{"compound": "Ag2CdSiSe4", "space_group": "I-42m", "method": "DFT-r2SCAN", "frequency of the lowest Γ-point optical mode (negative values denote imaginary frequencies) [cm-1]": 27.41, "average lattice thermal conductivity at 300 K [W/m-K]": 0.543, "300 K lattice thermal conductivity (LTC) transverse to the c axis [W/m-K]": 0.587, "κ_L,c(300 K) [W/m-K]": 0.453, "average κ_L at 300 K (isotopically pure) [W/m-K]": 0.545}